## CaLaPdH5 (I4mm)
DFT (r2SCAN) results
cell volume per atom: 11.8 Å^3/atom